Formula & Space group & Method & Remark & E$_{form}$ [eV atom⁻¹] \\
\hline
Fe6Pt3PdNi2 & P4/mmm & mBEEF & doubtful: it includes the strain energy of another functional's geometry & -0.27 \\